Q: What does r2SCAN give for a Heusler Co2MnSn(3 1 1) slab?
A: The work function φ is 4.2 eV.

Task: estimate the LDA result for the (109) surface of Sc6Mg2Zn [I4/mmm].
Answer: work function φ 3.9 eV

Task: estimate the r2SCAN result for a Rb2KAg9Au6(0 1 0) slab [Pnma].
Answer: work function φ 3.5 eV

Q: What does r2SCAN give for the (10-14) surface of Mo2TcC [R-3m]?
A: The work function φ is 4.6 eV.

Task: estimate the r2SCAN result for a Li2MgGa(1 1 2) slab [P4/nmm].
Answer: work function φ 3.9 eV

Experiment gives WO2 (P21/c) a work function of 4.95 eV.
Q: What does r2SCAN give for a monoclinic WO2(1 1 -1) slab?
A: The work function φ is 3.9 eV.

Q: What does r2SCAN give for a ScInO(10-14) slab [R-3m]?
A: The work function φ is 3.4 eV.

Task: estimate the r2SCAN result for a TaNb2Mo3(01-11) slab [P-3m1].
Answer: work function φ 4.0 eV

Q: What does r²SCAN+rVV10 give for a SnSb2(1 0 0) slab [P4/mmm]?
A: The work function φ is 4.2 eV.

Experiment gives MoSi2 (I4/mmm) a work function of 4.73 eV.
Task: estimate the r2SCAN result for the (11-22) surface of MoSi2 [P6222].
Answer: work function φ 4.5 eV

Task: estimate the r2SCAN result for a BaPt2Be2(1 0 3) slab [I4/mmm].
Answer: work function φ 3.2 eV

Task: estimate the r2SCAN result for an AgCd3(2 1 1) slab [Fm-3m].
Answer: work function φ 4.1 eV

Q: What does r2SCAN give for an Os2TiAl(1 1 0) slab [Fm-3m]?
A: The work function φ is 4.8 eV.

Task: estimate the r2SCAN result for a Zr5Cu4(1 1 4) slab [I4/mmm].
Answer: work function φ 3.5 eV

Q: What does PBEsol give for a Mg6Au3Sn(1 0 5) slab [P4/mmm]?
A: The work function φ is 3.9 eV.

Task: estimate the r2SCAN result for a Ti2NbC2(1 0 -1) slab [C2/c].
Answer: work function φ 3.8 eV